Computed values

| Crystal | Symmetry | Functional | Result |
|---|---|---|---|
| CaIn | Pm-3m | SCAN | average volume per atom 28.0 Å³ per atom |
| TiMo3S5Te3 | P3m1 | rev-vdW-DF2 | density of states within about 0.4 eV of the Fermi energy 0.327 states/eV per atom; spin polarization ratio near the Fermi energy 6.76 %; maximum spin magnetic moment on a single atom 0.211 Bohr magnetons |